[transition-state theory on PBEsol with r2SCAN+rVV10's prefactor] single W adatom on one layer of pseudomorphic Mo on Ta(110) (remark: not checked against measurements; the added element's arrangement is assumed): rate per path of hopping in the easiest direction (25 °C) = 0.048 s⁻¹, rate per path of hopping in the easiest direction (100 °C) = 22 s⁻¹, rate per path of hopping in the easiest direction (250 °C) = 24000 s⁻¹, rate per path of hopping in the easiest direction (400 °C) = 1.1e+06 s⁻¹
[transition-state theory on r2SCAN+rVV10] single Zr atom adsorbed on Cu(110) (remark: this method missed its lab check on barriers; the adatom is metastable, as it's lower once it enters or rearranges the surface; only a scale, as the barrier is under 3 kT): rate per path of hopping in the easiest direction (25 °C) = 1.3e+11 s⁻¹, rate per path of hopping in the easiest direction (100 °C) = 2.2e+11 s⁻¹, rate per path of hopping in the easiest direction (250 °C) = 3.9e+11 s⁻¹, rate per path of hopping in the easiest direction (400 °C) = 5.5e+11 s⁻¹